- monolayer SnSe in the SnS structure, at +4% strain along the armchair axis with the other axis held, uniform polarization reversal at fixed lattice: HSE06 on r²SCAN+rVV10 geometries (remark: not checked against measurements; not at this method's own saddle) ferroelectric switching barrier 120.76 meV per 4-atom cell
- monolayer GeS in the SnS structure, uniform polarization reversal at fixed lattice: LDA (remark: not checked against measurements) ferroelectric switching barrier 73.29 meV per 4-atom cell
- monolayer SnTe in the SnS structure, uniform polarization reversal at fixed lattice: r²SCAN (remark: not checked against measurements) ferroelectric switching barrier 30.26 meV per 4-atom cell
- SnS monolayer (SnS structure type), uniform polarization reversal at fixed lattice: GGA-PBEsol (remark: not checked against measurements) ferroelectric switching barrier 2.04 meV per 4-atom cell
- an SnS-type monolayer of GeSe, uniform polarization reversal at fixed lattice: r²SCAN (remark: not checked against measurements; the gap closes away from the polar form, so it's sensitive to the k-mesh) ferroelectric switching barrier 500.38 meV per 4-atom cell